DFT results

At the GGA-PBEsol level, GeSnO4 (P-4m2) shows a density of 6.639 g/cm³, a mean distance to the nearest neighbour of 1.926 Å, a lattice constant a of 3.389 Å, a lattice constant c of 5.560 Å and a mean distance from the Ge site to its 4 nearest neighbours of 1.885 Å.

According to r²SCAN, PtSn3P2 (P1) has a density of 7.395 g/cm³, a mean distance to the nearest neighbour of 2.522 Å, a lattice constant a of 5.433 Å, a lattice constant b of 6.068 Å, a lattice constant c of 8.887 Å and a mean distance from the Sn site to its 4 nearest neighbours of 2.652 Å.

At the GGA-PBEsol level, Hg2SSe (P3m1) shows a density of 7.829 g/cm³, a mean distance to the nearest neighbour of 2.591 Å, a lattice constant a of 4.247 Å, a lattice constant c of 20.86 Å and a mean distance from the Hg site to its 4 nearest neighbours of 2.604 Å.

According to GGA-PBE, Al₄C₂Sn (R3m, rhombohedral) has a density of 3.770 g/cm³, a mean distance to the nearest neighbour of 2.163 Å, a lattice constant a of 3.267 Å, a lattice constant c of 35.83 Å and a mean distance from the Sn site to its 4 nearest neighbours of 3.144 Å.

At the GGA-PBE level, C15 NbCo₂ (Fd-3m, cubic) (ε_biax = -2.25% in the (110) plane) shows a density of 9.490 g/cm³, a mean distance to the nearest neighbour of 2.459 Å, a shortest distance from Nb to its first shell of neighbours of 2.709 Å, a longest distance from Nb to its first shell of neighbours of 2.906 Å and a strain normal to the (110) plane of 1.839 %.

At the r²SCAN level, ordered In₀.₅Al₀.₅N (R3m, rhombohedral) shows a density of 5.455 g/cm³, a mean distance to the nearest neighbour of 1.949 Å, a lattice constant a of 3.302 Å, a lattice constant c of 16.43 Å and a mean distance from the Al site to its 4 nearest neighbours of 1.953 Å.

According to GGA-PBE, Pt₄NiAl₅ (P3m1, trigonal) has a density of 9.522 g/cm³, a mean distance to the nearest neighbour of 2.516 Å, a lattice constant a of 3.911 Å, a lattice constant c of 12.82 Å and a mean distance from the Al site to its first shell of neighbours of 2.606 Å.

At the GGA-PBE level, PdAu2Sn (F-43m) shows a density of 13.82 g/cm³, a mean distance to the nearest neighbour of 2.891 Å, a lattice constant a of 6.676 Å and a mean distance from the Pd site to its 8 nearest neighbours of 2.891 Å.